Computed values

crystal  system  functional  remark  Pt 4f7/2 binding energy (referenced to the Fermi level, calibrated to one measured line) [eV]  XPS chemical shift of Pt 4f7/2 from the substrate component [eV]  Pt 4f7/2 initial-state shift vs. the substrate line [eV]  final-state relaxation term in BE(Pt 4f7/2) − BE(substrate Pt 4f7/2) [eV]
clean Pt(111) surface  surface Pt atom (bonded to H and 9 Pt; 0.2 Å above the adsorbate-free surface's top heavy atom) beside reacted HCl (split into Cl (on Pt) and H (on Pt)), surface coverage 0.94 nm⁻²  r2SCAN ΔSCF on r2SCAN+rVV10 geometries  other products may be lower  71.66  0.60  0.12  0.48